{"formula": "MgPd2", "sg": "Pnma", "xc": "DFT (r2SCAN)", "formation enthalpy [eV/atom]": -0.6}
{"formula": "Mn2W2O9", "sg": "C2/c", "xc": "DFT (r2SCAN)", "formation enthalpy [eV/atom]": -2.2}
{"formula": "MnZr2S4", "sg": "Fd-3m", "xc": "DFT (r2SCAN)", "formation enthalpy [eV/atom]": -1.6}
{"formula": "Sr7Ta4V2O21", "sg": "P1", "xc": "DFT (r2SCAN)", "formation enthalpy [eV/atom]": -3.2}